DFT results

When tetragonal TiMo$_{6}$Ru [P4/mmm, No. 123] is calculated with DFT (r2SCAN), the bulk modulus is 243 GPa.